1. freestanding ZrO₂ membrane with (101) faces and 6 cation layers, derived from the polar oIII polymorph (Pca2_1), polar axis c, 1×2 cell, with 1 × (O²⁻ added on the positive face and O²⁻ taken off on the negative face) per 74 Å² cell: LDA on r2SCAN+rVV10 geometries (remark: not checked against measurements; the bare film is only metastable) total-energy difference from the pristine slab per charge pair introduced at the surfaces (negative = stabilizing) -0.702 eV
2. freestanding HfO₂ membrane with (001) faces and 2 cation layers, derived from the polar oIII polymorph (Pca2_1), polar axis c, with 2 H2O taken up on each face per 26 Å² cell: LDA on r2SCAN+rVV10 geometries (remark: the same calculation in r2SCAN+rVV10 missed its lab check; includes the effect of the field from its faces' net charge; it may have no barrier to the lower form; rough, as the bare film leaves this phase; only metastable) E_ads per H₂O on the clean slab (negative if exothermic) -1.738 eV